DFT results

r2SCAN+rVV10 gives FrGa3Cl8 in C2/m a volume of 31.4 Å^3/atom.

r2SCAN+rVV10 predicts that C9H13NO3 in #4 has a N 2p orbital occupancy per atom of 3.4 and a centre of gravity of the occupied N 2p states with respect to the top of the valence band of -7.84 eV.

r2SCAN+U gives hexagonal yttrium orthoferrite in #185 an E_hull of 25 meV atom⁻¹ and a volumetric mass density of 5.11 g/cm^3. In the lab, YFeO3 (perovskite, Pnma) shows a density of 5.667 g/cm³ (from unit-cell volume).

r²SCAN gives intermetallic Cu2Au5Al2 in #1 a product of resistivity and electron mean free path along the least favourable axis of 17.8 ×10⁻¹⁶ Ω m².

r²SCAN gives LaZrCu10 in Pmmm an Im ε_inter at ħω = 3 eV of 11 and an Im ε_inter at ħω = 5 eV of 6.8.

r2SCAN+U predicts that Sr2CoSbO6 in I4/mmm has an electron DOS mass mde of 10 m₀, an electron effective density of states (Nc) at room temperature of 8.2e+20 per cm³, a CB1–CB2 separation within the CBM spin channel of 0.00 eV, a mh* of 1.1 m₀, a hole density-of-states effective mass of 2.7 m₀ and a VB effective density of states at room temperature of 1.1e+20 per cm³.

r²SCAN predicts that intermetallic Sr4Ca3Rh2 in #12 has a ⟨q_Bader⟩(Sr) of 0.83 e, a ⟨q_Bader⟩(Ca) of 0.73 e and a ⟨q_Bader⟩(Rh) of -2.77 e.

r²SCAN gives intermetallic Ca5PdGa2 in #140 a 11 component of the elastic stiffness tensor in Voigt notation of 43.3 GPa, a 12 component of the elastic stiffness tensor in Voigt notation of 36.5 GPa, a 13 component of the elastic stiffness tensor in Voigt notation of 30.7 GPa, a 33 component of the elastic stiffness tensor in Voigt notation of 40.9 GPa, a 44 component of the elastic stiffness tensor in Voigt notation of 16.0 GPa and a 66 component of the elastic stiffness tensor in Voigt notation of 25.1 GPa.

r²SCAN predicts that intermetallic Ba2Au6ZnBi in #12 has an absorption cross section per unit volume of a small sphere in water from 400 to 700 nm of 24 μm²/μm³ and an absorption cross section per unit volume of a small sphere in water from 700 to 1350 nm of 4.9 μm²/μm³.

r2SCAN+rVV10 gives BaSrPI in #160 an avg. Bader vol. (Ba) of 29.7 Å³, an avg. Bader vol. (Sr) of 21.1 Å³, an avg. Bader vol. (P) of 43.6 Å³ and an avg. Bader vol. (I) of 53.2 Å³.

r2SCAN+rVV10 predicts that the lithium bismuth chloride LiBi2Cl7 in #2 has an electron DOS mass mde of 1.0 m₀, an electron effective density of states (Nc) at room temperature of 2.7e+19 per cm³, a spacing of the two lowest CBs of 0.41 eV, a mh* of 2.0 m₀, a hole density-of-states effective mass of 3.4 m₀ and a VB effective density of states at room temperature of 1.6e+20 per cm³.

r²SCAN gives the cesium lithium beryllium hydride CsLiBeH4 in #11 an electron DOS mass mde of 2.3 m₀, an electron effective density of states (Nc) at room temperature of 8.8e+19 per cm³, a spacing of the two lowest CBs of 0.32 eV, a mh* of 1.9 m₀, a hole density-of-states effective mass of 3.7 m₀ and a VB effective density of states at room temperature of 1.8e+20 per cm³.

r²SCAN gives YRu2SiP in #107 a Drude plasma energy ħΩ_p of 4.80 eV, a square root of the mean-square Fermi velocity of 6.75 ×10⁵ m/s, a ρ0λ product of 14.6 ×10⁻¹⁶ Ω m², a minimum plasma frequency of 4.15 eV, a maximum Drude plasma frequency of 5.89 eV and a ρ0λ along the best axis of 9.84 ×10⁻¹⁶ Ω m².

r²SCAN gives the strontium zirconium rhodium antimonide Sr2ZrRh4Sb3 in #115 a Sr 4d PDOS at EF (states/eV/Sr atom) of 0.35, a Zr 4d PDOS at EF (states/eV/Zr atom) of 1.01, a Rh 4d PDOS at EF (states/eV/Rh atom) of 0.44, a Sb 5s PDOS at EF (states/eV/Sb atom) of 0.032 and a Sb 5p PDOS at EF (states/eV/Sb atom) of 0.35.

r²SCAN gives the barium bismuth cadmium oxide Ba3Bi2CdO9 in #164 a bismuth electric field gradient (Vzz) of 10.0 ×10²¹ V/m², a quadrupole asymmetry parameter for bismuth of 0.00, an unsigned quadrupole coupling constant (QCC) of Bi of 103 MHz, a frequency of the uppermost Bi NQR line of 17.1 MHz, a cadmium electric field gradient (Vzz) of -1.76 ×10²¹ V/m² and a quadrupole asymmetry parameter for cadmium of 0.00.

r²SCAN predicts that intermetallic Y2In in #189 has a net magnetization of 0.50 μB/atom.

r2SCAN+rVV10 gives the silver indium tin telluride AgInSnTe4 in #82 a VB1–VB2 splitting of 0.00 eV.

r²SCAN gives copper germanium selenide (Cu2GeSe3) in #157 a Drude plasma energy ħΩ_p of 1.83 eV, a square root of the mean-square Fermi velocity of 2.53 ×10⁵ m/s, a ρ0λ product of 40.0 ×10⁻¹⁶ Ω m², a minimum plasma frequency of 1.49 eV, a maximum Drude plasma frequency of 1.98 eV and a ρ0λ along the best axis of 34.5 ×10⁻¹⁶ Ω m².

r²SCAN predicts that the silver hafnium vanadium oxide AgHfVO5 in #15 has an Ag 4d orbital occupancy per atom of 9.9, a centre of gravity of the occupied Ag 4d states with respect to the top of the valence band of -1.37 eV, a Hf 5d orbital occupancy per atom of 1.7, a centre of gravity of the occupied Hf 5d states with respect to the top of the valence band of -3.96 eV, a V 3d orbital occupancy per atom of 2.9 and a centre of gravity of the occupied V 3d states with respect to the top of the valence band of -4.45 eV.

r²SCAN predicts that intermetallic Cu2AgZn2 in #127 has a width of the hyperbolic region of 0.00 eV and a mean interband ε″ (800–2500 nm) of 33.

r2SCAN+rVV10 predicts that BaSrGaGeN in #11 has a modulus of elasticity in shear of 31.6 GPa, a tensile modulus of 78.0 GPa, a Poisson ratio (ν) of 0.24, a volumetric mass density of 5.12 g/cm^3, a K of 48.3 GPa and a universal anisotropy factor AU of 0.35.

r²SCAN gives Cr4AlC2P in #187 a calculated VBM–CBM gap of 0.00 eV.

r2SCAN+rVV10 predicts that Eu(H2PO4)2 in #1 has an electron DOS mass mde of 0.31 m₀, an electron effective density of states (Nc) at room temperature of 4.4e+18 per cm³, a CB1–CB2 separation within the CBM spin channel of 1.69 eV, an opposite-spin CB edge relative to the overall CB minimum of 0.14 eV, a hole density-of-states effective mass of 45 m₀ and a VB effective density of states at room temperature of 7.6e+21 per cm³.

r²SCAN predicts that intermetallic LaHf2Co9 in #166 has a Co 3d orbital occupancy per atom of 7.8 and a Co 3d-band center vs. EF (occupied states) of -2.61 eV.